First-principles data

Au2InSn (space group Pmn21), (100) face, d_slab = 4.0 Å by PBE → WF 4.2 eV
Rb2PdTe2 (space group Immm), (100) face, d_slab = 7.9 Å by rev-vdW-DF2 → WF 3.0 eV